[r2SCAN] hexagonal AlGeLa (P63/mmc): number of 4s electrons per germanium atom in filled states = 1.2, normalized first moment of the occupied Ge 4s projected density of states about E_F = -9.67 eV, number of 4p electrons per germanium atom in filled states = 3.0, normalized first moment of the occupied Ge 4p projected density of states about E_F = -3.37 eV